Simulation summary

WC gives CdAg2SiS3Te (Cm, monoclinic) (+2.4% biaxial strain in the (001) plane, other dimensions held) a calculated band gap of 0.32 eV.